First-principles data

According to DFT-r2SCAN, hexagonal SmAuIn [P-62m, No. 189] has a bulk elastic modulus of 90 GPa.
At the DFT-r2SCAN level, orthorhombic Sc6Ni5Zn [Cmmm, No. 65] shows a bulk elastic modulus of 110 GPa.